PW6B95-D3(BJ)//ωB97X-D3(BJ) gives the gas-phase abstraction Co(EtCp)2 + CH3 → Co(cyclo[C(CHCH3)CHCHCHCH])(EtCp) + CH4 (remark: the same calculation in ωB97M-V missed its lab check on transition metals' reaction enthalpies) a ΔH of reaction at 298 K of -80.3 kJ/mol.

r2SCAN-D4//ωB97X-D3(BJ) gives the gas-phase protolysis NbCp(CO)4 + HI → NbI(CO)4 + CpH (remark: the same calculation in ωB97M-V missed its lab check on transition metals' reaction enthalpies) a ΔH of reaction at 298 K of 90.2 kJ/mol.

PW6B95-D3(BJ)//ωB97X-D3(BJ) gives the gas-phase abstraction Ru(EtCp)(dmpd) + F → Ru(cyclo[C(CH2CH2)CHCHCHCH])(dmpd) + HF (dmpd: 2,4-dimethylpentadienyl) (remark: the same calculation in ωB97M-V missed its lab check on transition metals' reaction enthalpies) a ΔH of reaction at 298 K of -92.6 kJ/mol.

PW6B95-D3(BJ)//ωB97X-D3(BJ) predicts that the gas-phase ligand exchange HfHF3 + AlH3 → HfH2F2 + AlH2F (remark: not checked against measurements) has a ΔH of reaction at 298 K of 43.0 kJ/mol.

PBE0-D3(BJ)//ωB97X-D3(BJ) gives the gas-phase abstraction Rh(Me-amd)(CO)2 + Br → Rh(CH3NC(CH2)NCH3)(CO)2 + HBr (Me-amd: N,N'-dimethylacetamidinate) (remark: the same calculation in ωB97M-V missed its lab check on transition metals' reaction enthalpies) a ΔH of reaction at 298 K of 30.0 kJ/mol.

CCSD(T)//ωB97X-D3(BJ) gives the exchange reaction Ga(CH3)3(g) + SiF4(g) → Ga(CH3)2F(g) + SiF3CH3(g) (remark: not checked against measurements) a ΔH of reaction at 298 K of 10.1 kJ/mol.

PBE0-D3(BJ)//ωB97X-D3(BJ) gives the ligand exchange Rh(acac)(COD) + SiH2I2 → Rh(COD)I + SiH2IOC(CH3)(CHC(CH3)(O)) in the gas phase (acac: acetylacetonate, cod: 1,5-cyclooctadiene) (remark: not checked against measurements) a ΔH of reaction at 298 K of 22.0 kJ/mol.

PBE0-D3(BJ)//ωB97X-D3(BJ) gives the gas-phase ligand exchange TaH3Cp2 + SiH2Cl2 → TaH2Cp2Cl + SiH3Cl (remark: not checked against measurements) a ΔH of reaction at 298 K of 10.3 kJ/mol.